Simulation summary

an isolated pair of neutral Al and Sn atoms, lowest electronic state found, relative to the separate atoms by scalar-relativistic CCSD(T) (remark: not checked against measurements) => interatomic potential at 2 Å 0.576 eV, interatomic potential at 2.2 Å -1.049 eV, interatomic potential at 2.4 Å -1.839 eV
0.25 ML O(fcc)/Ir(111)-(2×2), S atom (bonded to 2 O, and to O of the surface) of intact adsorbed SO2, adsorbed at a surface density of 0.98 × 10¹⁴ per cm² by PBEsol ΔSCF on r2SCAN+rVV10 geometries (remark: not checked against measurements; a bond of the surface opens) => ΔEB(S 2p3/2) relative to S bound to 2 O in SO2(g), with the adsorbate-free work function φ added to the Fermi-referenced EB -3.33 eV
bare Cu(111), reaction Ru(tmm)(CO)3 → Ru(tmm)(CO)2* + CO* (Ru(tmm)(CO)3 = tricarbonyl(trimethylenemethane)ruthenium) at a full inhibitor layer of methanesulfonic acid (bound by MeSO3H → CH3SO3* + ½ H2; 5.4 per nm²), less one molecule per cell,, 1.48 nm² cell, gas at 10 Pa by transition-state theory on optB88-vdW//r2SCAN+rVV10 (remark: not checked against measurements; from a constrained structure, not a true saddle; the inhibitors move aside, over an unknown barrier; the reference layer relaxed to a lower form; with estimated vibrations) => log10 of the surface reaction rate constant relative to the adsorbed state, k in s⁻¹, T = 250 °C -7.9
amorphous InGaZnO4 (cooled at 270 K/ps), In atom (with a share of the trapped electrons; neighbours O at 2.11, 2.20 and 2.20 Å; nearest metal Zn at 2.87 Å; 3.75 Å from the defect) at an O vacancy holding one H (charge -1; as H on metal; the missing O was bonded to 1 In and 2 Ga; nearest metals Ga at 1.7 Å, Ga at 1.8 Å, In at 2.5 Å, Ga at 3.4 Å and Zn at 3.4 Å) by HSE06 on r2SCAN geometries (remark: such values missed their lab check, which had only other elements; a learned potential made the glass; metals trap two of the electrons, and in HSE06 such forms are almost never as stable as charge +1; includes a lasting rearrangement of the glass) => ¹¹⁵In C_Q -367 MHz, quadrupole asymmetry parameter η 0.39
single Li atom on free-standing ML 1H-TaS2 with one empty S column, adatom at its binding site by rev-vdW-DF2 => QB(Li) 0.90 e, local magnetic moment on the Li atom from Hirshfeld partitioning 0.03 Bohr magnetons, total magnetic moment 1.45 Bohr magnetons, shortest Li-S distance 2.39 Å, shortest Li-Ta distance 3.21 Å
amorphous SiOCN with 11% H (modelled as Si40O40N18C10H14), one Ne atom, at one cell's lowest site, centred 2.91 Å from the nearest atom of the undisturbed glass, closest contact Ne to H 2.91 Å by PBE0-D3(BJ) on r2SCAN+rVV10 geometries (remark: not checked against measurements; the glass is a bond-switching model) => dissolution energy (referenced to the free gas, negative if favorable) -0.09 eV
a-SiO2 (1 OH : 6 Si) with a single Zn interstitial, +1 charge state, Fermi level at the middle of the gap, averaged over supercells using the most stable site in each by PBEsol on r2SCAN geometries (remark: not checked against measurements; the glass is a bond-switching model) => insertion energy relative to bulk Zn 1.87 eV, solution energy with a gas-phase Zn atom as reference 0.29 eV
a single Cu adatom on bare InP(110) by transition-state theory on PBEsol with r2SCAN+rVV10's prefactor (remark: the same calculation in r2SCAN+rVV10 missed its lab check on barriers) => Γ_hop per path in the second easiest direction at 25 °C 0.00013 s⁻¹, Γ_hop per path in the second easiest direction at 100 °C 0.23 s⁻¹, Γ_hop per path in the second easiest direction at 250 °C 1200 s⁻¹, Γ_hop per path in the second easiest direction at 400 °C 130000 s⁻¹
the gas-phase dissociative ionization e⁻ + SiMe3(OEt) → SiMe2(OEt)⁺ + CH3 + 2 e⁻ by r2SCAN-D4//ωB97X-D3(BJ) (remark: not checked against measurements) => minimum energy thermochemically required for the reaction at 0 K 9.64 eV
gas-phase dissociative electron attachment e⁻ + IrCp(C2H4)(CO) → IrCp(CO)⁻ + C2H4 by ωB97M-V//ωB97X-D3(BJ) (remark: not checked against measurements) => minimum energy thermochemically required for the reaction at 0 K 1.05 eV
rutile (TiO2), niobium on the titanium site by DD-RSH-CAM (remark: this method missed its lab check on levels) => emission linewidth at 300 K for hole capture by the 0 charge state 0.71 eV
bare amorphous HfO2, reaction [C4H9S]* + MoO2Cl2 → Cl* + [C4H9S]MoO2Cl at a full inhibitor layer of butanethiol (bound by BuSH → C4H9S* + H*; 0.8 per nm²), 1.19 nm² cell by optB88-vdW//r2SCAN+rVV10 (remark: not checked against measurements; one patch of a glass that a learned potential made) => ΔEr for non-interacting reactants going to non-interacting products -0.22 eV
perovskite BaTiO3 with 7 Zr for Ti in 8 formula units, one quasi-random cell, stress-free by DFT-PBEsol (remark: not checked against measurements) => energy of formation from the perovskites, 0.125 BaTiO3 + 0.875 BaZrO3 29.0 meV per formula unit
the gas-phase reaction SnCl3(OEt) → SnCl2(OEt) + Cl by CCSD(T)//PBE0-D3(BJ) => DH_298 (bond dissociation enthalpy) 350.6 kJ/mol
Pca21 Y:ZrO2 (12.5% Y on the cation sublattice, 3.12% compensating V_O on the O sublattice, dopants filling adjacent (001) cation planes in sequence), zero external stress, Zr28Y4O62 periodic cell, one domain, index 1 for the long axis and 3 for the polar axis, pointing along P relative to fluorite by r2SCAN+rVV10 (remark: not checked against measurements; the polar phase is strongly distorted) => piezoelectric coefficient e31 1.54 C m⁻², piezoelectric coefficient e32 -1.17 C m⁻², piezoelectric coefficient e15 0.19 C m⁻², piezoelectric coefficient e24 1.00 C m⁻²
H2O2 adsorbed on bare α-Al2O3(0001), coverage 0.73 per nm², intact by ωB97M-V//r2SCAN+rVV10 => ΔE_ads (negative means binding) -1.52 eV
polar orthorhombic (Pca21) HfO2 with Ce on 6.25% of the cation sites, (111) film with εxx = εyy = 0% in the film plane, one quasirandom Hf30Ce2O64 supercell, monodomain, index 1 for the long axis, index 3 for the polarization direction relative to fluorite by DFT-r2SCAN (remark: not checked against measurements) => effective thin-film piezoelectric coefficient d33,f (substrate-clamped, along the surface normal) -2.54 pm/V
H interstitial in amorphous In-Ga-Sn-O (In:Ga:Sn = 4:1:1), defect charge +1, hydroxyl bridging Sn and In via its O, with bonds of 2.09 and 2.24 Å respectively, H to next O 1.78 Å by DFT-r2SCAN (remark: a learned potential made the glass; this method's wavenumbers just missed their lab check) => harmonic O-H stretching frequency 3270 cm-1, O–H bond length 0.991 Å, Bader charge of the hydrogen atom 0.62 e
gaseous SbBr2(NH2)⁺, doublet, cation of: amidodibromoantimony by ωB97X-D3(BJ) => Sb partial atomic charge (Hirshfeld) 0.67 e, net charge on each Br atom from Hirshfeld population analysis 0.08 e, Hirshfeld charge of the amido ligand 0.16 e, Hirshfeld spin population on the Sb atom 0.33, Hirshfeld spin population per Br atom 0.16, Hirshfeld ρ_spin(NH2) 0.34
C-type (bixbyite) In2O3(111) without adsorbates, Mo atom (in ClMoO2; bonded to 2 O and Cl, and to O of the surface) of the adsorbed product of the step MoO2Cl2 → MoO2Cl* + Cl*, adsorbed at a surface density of 0.56 × 10¹⁴ per cm² by r2SCAN on r2SCAN+rVV10 geometries (remark: the product may have lower forms; less sure, as electrons probably drifted into a level that the hole pulls down) => atoms-in-molecules (AIM) charge on Mo with the core vacancy present and its charge counted 2.25 e, core-hole-induced increase in the adsorbate's Bader electron count (overestimates CT) 0.61
gaseous Mo(Me-amd)2, name: bis(N,N'-dimethylacetamidinato)molybdenum by B2GP-PLYP-D3(BJ)//ωB97X-D3(BJ) (remark: not checked against measurements) => vertical IE 5.67 eV, adiabatic IP 5.34 eV
gas-phase reaction SnCl3(dmae) → SnCl3 + dmae, dmae: 2-dimethylaminoethoxo by ωB97M(2)//PBE0-D3(BJ) (remark: not checked against measurements) => DH_298 (bond dissociation enthalpy) 379.3 kJ/mol
Cu monomer at an A step (square microfacet) on Pt(111) by transition-state theory on r2SCAN+rVV10 with PBEsol's prefactor (remark: this method missed its lab check on barriers; the slab's magnetism may be an artefact; the prefactor is assumed, and may be tenfold off) => push-out rate per path for descending the step at 25 °C 130 s⁻¹, push-out rate per path for descending the step at 100 °C 15000 s⁻¹, push-out rate per path for descending the step at 250 °C 3.4e+06 s⁻¹, push-out rate per path for descending the step at 400 °C 6.9e+07 s⁻¹
the gas-phase dissociative electron attachment e⁻ + InMe2(OiPr) → InMe2 + OiPr⁻ by ωB97M-V//ωB97X-D3(BJ) (remark: not checked against measurements) => minimum energy thermochemically required for the reaction at 0 K 1.73 eV
freestanding ZrO2 membrane with (110) faces and 8 cation layers, derived from the polar oIII polymorph (Pca2_1), polar axis [001], H2O-covered surfaces (1 H2O/37 Å² each) by r2SCAN+rVV10 (remark: not checked against measurements) => cation layer 1–2 spacing change vs. bulk (layer 1 at surface, avg. of both sides) -7.7 %, cation layer 2–3 spacing change vs. bulk (layer 1 at surface, avg. of both sides) 3.3 %, cation layer 3–4 spacing change vs. bulk (layer 1 at surface, avg. of both sides) -1.8 %, cation layer 4–5 spacing change vs. bulk (layer 1 at surface, avg. of both sides) 1.1 %
Ru (space group P63/mmc, hexagonal), free-standing (10-10) slab, 0.7 nm thick,, 6-layer slab, Ru-terminated on both sides with an as-cut outer interlayer spacing of 0.78 Å, ordered N adlayer on the top surface at 8.7 atoms/nm², transport along [1-210] at 300 K, projected onto atomic spheres by DFT-r2SCAN (remark: magnetic here, unlike the bulk, perhaps spuriously; functionals differ widely on its moments) => G_layer/G_total (ballistic, layer 6 from the top) 18.5 %
cation-terminated In0.5Ga0.5As(001)/Al2O3 heterostructure, O atom (bonded to 3 Al at 1.78 to 1.83 Å; 2.5 Å from the defect's centre; 2.5 Å into the amorphous Al2O3 from the interface) at an O vacancy (charge 0; 3.3 Å into the amorphous Al2O3 from the interface) in a stack by r2SCAN ΔSCF on HSE06 geometries (remark: atoms' shifts narrowly missed their lab check; one small model of the interface; the alloy is an ordered stand-in) => ΔBE (O 1s, same atom, with defect minus without) -0.12 eV
pseudomorphic Zn overlayer on Rh(100) by r2SCAN+rVV10 => misfit strain εm, fcc (100) reference at equal volume per atom (tensile positive) -1.5 %
wurtzite InN (space group P63mc), As on N's site by DD-RSH-CAM => shortest As–N bond length, q = +2 2.00 Å, off-centre displacement of the As atom at charge +2 0.60 Å, shortest As–In bond length, q = +1 2.50 Å, off-centre displacement of the As atom at charge +1 0.11 Å, shortest As–In bond length, q = 0 2.49 Å, off-centre displacement of the As atom at charge 0 0.09 Å
Si, iron interstitial defect paired with a hydrogen interstitial defect, charge +1, spin 1, about Cs symmetry, nucleus: Si with 4 Si at 2.36 to 2.37 Å, 3.04 Å from the atom with the most spin by DFT-HSE06 => spin density integrated over the atom's Voronoi cell -0.004 electrons, integrated s spin density inside the atomic PAW sphere 0.002 electrons, site-projected net spin of p character (PAW sphere) -0.003 electrons, Nd↑ − Nd↓ in the atom's PAW sphere 0.002 electrons
interstitial hydrogen close to the interface of SiO2 with the (1-100) face of 4H-SiC, 2.0 Å into the 4H-SiC from interface 1, bonded to 1 C + 1 Si at charge +1, bonded to 1 C at charge -1 by DFT-HSE06 (remark: one site in one model; a metastable level; this method missed its lab check; includes rebonding) => vertical +1-to-0 level measured from the valence band maximum of 4H-SiC 2.71 eV, relaxation energy after the vertical transition from charge +1 to 0 0.79 eV, vertical 0-to-+1 level measured from the valence band maximum of 4H-SiC 0.98 eV, relaxation energy after the vertical transition from charge 0 to +1 0.94 eV, ΔQ (+1/0) 2.9 amu^½ Å
CH2C(O)CHC(CH2)O* dissociation to CH2CCHC(CH2)O* + O* at the (111) surface of molybdenum by rev-vdW-DF2 (remark: not checked against measurements) => ΔrE for separately adsorbed species -0.87 eV